Q: What does r²SCAN+rVV10 give for Cl₈H₂HfRb (P1̄)?
A: The E_form is -1.47 eV atom⁻¹.

Task: estimate the r²SCAN result for AgCl₂Li (I4̄2d).
Answer: E_form -1.33 eV atom⁻¹

Q: What does r²SCAN give for Bi₂CaO₆Pd (R3)?
A: The E_form is -1.43 eV atom⁻¹.

Q: What does r²SCAN+rVV10 give for ClH₂I₃Np₂ (P3m1)?
A: The E_form is -1.39 eV atom⁻¹.

Q: What does r²SCAN give for Ga₃Nb₁₂Zn (Pmmm)?
A: The E_form is -0.18 eV atom⁻¹.

Task: estimate the r²SCAN result for Ge₂NSc₂V₂ (I4/mmm).
Answer: E_form -1.03 eV atom⁻¹

Task: estimate the r²SCAN result for CoIrLi₂Sn₂Zr₂ (P4̄m2).
Answer: E_form -0.64 eV atom⁻¹

Q: What does r²SCAN give for Ag₂As₂Pd₃ (C2/m)?
A: The E_form is -0.20 eV atom⁻¹.

Q: What does r²SCAN give for Hf₅N₆Ti (C2/m)?
A: The E_form is -1.88 eV atom⁻¹.

Q: What does r²SCAN+rVV10 give for AuNaSe₃Th (Cmcm)?
A: The E_form is -1.35 eV atom⁻¹.

Q: What does r²SCAN give for Sc2Cu4Zn5 (Fmmm)?
A: The E_form is -0.22 eV atom⁻¹.

Task: estimate the r²SCAN result for Zr5FeSb3 (P63/mcm).
Answer: E_form -0.70 eV atom⁻¹

Q: What does r²SCAN give for FeIr₂ (Cmcm)?
A: The E_form is -0.05 eV atom⁻¹.

Task: estimate the r²SCAN+rVV10 result for C₉H₁₂O₃ (P1̄).
Answer: E_form -0.34 eV atom⁻¹

Task: estimate the r²SCAN result for La2MgCu4Zn3 (P-4m2).
Answer: E_form -0.20 eV atom⁻¹

Q: What does r²SCAN give for N₃Sc₁₀Sn₄ (I4/mmm)?
A: The E_form is -1.24 eV atom⁻¹.

Task: estimate the r²SCAN+rVV10 result for AgCl₇CsPb₂ (I4̄m2).
Answer: E_form -1.33 eV atom⁻¹

Task: estimate the r²SCAN result for Ni₃Rh₃S₈ (R3̄m).
Answer: E_form -0.56 eV atom⁻¹

Q: What does r²SCAN give for K2ZnPu3O12 (P-1)?
A: The E_form is -2.31 eV atom⁻¹.

Q: What does r²SCAN+rVV10 give for InOSr₃ (Pm3̄m)?
A: The E_form is -1.50 eV atom⁻¹.

Q: What does r²SCAN give for Pd₄Sb₄Ti₃ (Pm)?
A: The E_form is -0.56 eV atom⁻¹.

Q: What does r²SCAN give for BaNi₃Si₂ (P6₃/mmc)?
A: The E_form is -0.49 eV atom⁻¹.

Task: estimate the r²SCAN result for Ag₂Ba₃Ga₄ (C2/m).
Answer: E_form -0.37 eV atom⁻¹

Task: estimate the r²SCAN result for BiBrMgS₂ (C2/m).
Answer: E_form -1.09 eV atom⁻¹